DFT results

ωB97M-V/SMD//B3LYP-D4 gives the aqueous cleavage of the Si-O bond of Si(OSi(OH)3)(OH)2-OSi(OH)3 (a cluster model of SiO2) by HF with H3O⁺ (3 more waters included explicitly, 1 mol dm⁻³ etchant with its components already associated, proceeds associatively) (remark: this method missed its lab check) a ΔG‡ at 25 °C (maximum rise in G from the reactants or any prior minimum) of 54.4 kJ mol⁻¹ and a base-10 logarithm of the per-bond Eyring rate in s⁻¹ at 25 °C and a pre-associated etchant concentration of 1 mol L⁻¹ of 3.3.
r²SCAN-D4/SMD//B3LYP-D4 predicts that Si–Si scission by 2 HF(aq) in Si(SiH₃)₂(OH)-SiH₃ (Si cluster model) (3 additional explicit water molecules, 1 M preassociated etchant, alternative associative pathway, not the lowest path found) (remark: this method missed its lab check) has a ΔG‡ at 25 °C (maximum rise in G from the reactants or any prior minimum) of 107.5 kJ mol⁻¹.
ωB97M-V/SMD//B3LYP-D4 gives F⁻-assisted hydrolysis of the Si–O bond in SiF₃-OSiH₃ (SiO₂ cluster model) in aqueous solution (microsolvated by 3 extra waters, 1 mol/L etchant, associative route) (remark: this method missed its lab check) a ΔG‡ at 25 °C (maximum rise in G from the reactants or any prior minimum) of 60.3 kJ mol⁻¹ and a lg(k/s⁻¹) per bond from Eyring theory at 25 °C and c(etchant) = 1 mol/L of 2.2.
ωB97M-V/C-PCM//B3LYP-D4 gives B(OH)₂–NHSiH₃ + H2O (aqueous B–N cleavage, SiBN cluster model) (microsolvated by 3 additional waters, in pure water, associative channel, not the lowest located) (remark: this method missed its lab check) a ΔG‡ at 25 °C (maximum rise in G from the reactants or any prior minimum) of 92.9 kJ mol⁻¹.